r2SCAN+rVV10 predicts that Si(nPr)(OMe)3 adsorbed on amorphous SiO2 with 2.1 OSiMe3 and 2.1 OH per nm² (coverage 0.69 per nm², intact) (remark: not checked against measurements; one small patch, and a learned potential made the glass; the surface is metastable, as it has a lower form) has a binding energy to the surface (negative if bound) of -0.85 eV.